Simulation summary

When tantalum tetratelluride (space group P4/mcc) is calculated with PBE, the lowest optical phonon at the zone centre (negative if imaginary) is 62.05 cm⁻¹.

We ran PBE on a free-standing 2D crystal of titanium(IV) telluride and found that its lowest optical phonon at the zone centre (negative if imaginary) is 92.07 cm⁻¹.

When beta-Si3N4 (space group P63/m) (-3% uniaxial strain along [1-100], other dimensions held) is calculated with CHGNet 0.3.0 (machine-learned potential), the lowest optical phonon at the zone centre (negative if imaginary) is 136.8 cm⁻¹.

When a free-standing 2D crystal of Mo₂Se₃S is calculated with PET-MAD-S 1.6 (machine-learned potential), the lowest optical phonon at the zone centre (negative if imaginary) is 109.3 cm⁻¹.

We ran PBEsol on chalcopyrite-type zinc tin antimonide and found that its lowest optical phonon at the zone centre (negative if imaginary) is 42.80 cm⁻¹.

We ran PBE on MgZnO₂ (space group P3m1) (+1% isotropic strain within the (0001) plane) and found that its lowest optical phonon at the zone centre (negative if imaginary) is 131.7 cm⁻¹ and its mean electronic relative permittivity is 3.792.

When HfSSe (space group P3m1) (sheared by +1.5% between the [1-100] and [11-20] axes) is calculated with PBE+D3(BJ), the lowest optical phonon at the zone centre (negative if imaginary) is 110.3 cm⁻¹.

We ran RPBE on Hf2Cd (space group I4/mmm) and found that its lowest optical phonon at the zone centre (negative if imaginary) is 79.79 cm⁻¹.

We ran MACE-MPA-0 (machine-learned potential) on Zr₂NbCN₂ (space group Pm) and found that its lowest optical phonon at the zone centre (negative if imaginary) is 128.3 cm⁻¹.

We ran r²SCAN on hexagonal-diamond Ge (space group P63/mmc) (+1.2% shear strain between [11-20] and [0001]) and found that its lowest optical phonon at the zone centre (negative if imaginary) is 54.98 cm⁻¹.

We ran PBEsol on SrCaF₄ (space group R-3m) (+3% isotropic strain within the (0001) plane) and found that its lowest optical phonon at the zone centre (negative if imaginary) is 109.3 cm⁻¹.

When HfWNb2Si4 (space group Pm) is calculated with PET-OMat-S (machine-learned potential), the lowest optical phonon at the zone centre (negative if imaginary) is 114.7 cm⁻¹.